{"formula": "ZnTe (zinc telluride)", "case": "Ta interstitial (Ta_i)", "xc": "r²SCAN+rVV10 with HSE06 band edges", "(+/2+) thermodynamic transition level above the valence band edge [eV]": 1.25, "(+/2+) thermodynamic transition level below the conduction band edge [eV]": 1.07, "(0/+) thermodynamic transition level above the valence band edge [eV]": 1.75, "(0/+) thermodynamic transition level below the conduction band edge [eV]": 0.57, "(-/0) thermodynamic transition level above the valence band edge [eV]": 2.22, "(-/0) thermodynamic transition level below the conduction band edge [eV]": 0.10}
{"formula": "CaCu5-type Co5Y", "case": "(10-11) slab, top layer a half-occupied layer of Co, then Co and YCo2", "xc": "r2SCAN", "tensile surface stress τ averaged over in-plane directions [N/m]": 1.0}